Simulation summary

compound & system & functional & remark & binding energy (positive if bound) relative to 2 free F atoms (Fermi level at the VBM of amorphous InGaZnO4) [eV] & binding energy (positive if bound) relative to 2 free F atoms (Fermi level at mid-gap of amorphous InGaZnO4) [eV] \\
\hline
V_O–2F complex near the interface of a-SiO2 on a-InGaZnO4 & 2.2 Å into the amorphous InGaZnO4 from interface 1 & HSE06 & one site in one model; a lower structure may be missing; not checked against measurements & 3.98 & 6.61 \\